Simulation summary

δ-Pd2Al3 (P-3m1), -1.5% biaxial strain in the (11-20) plane / PBEsol / volume 15.5 Å³/atom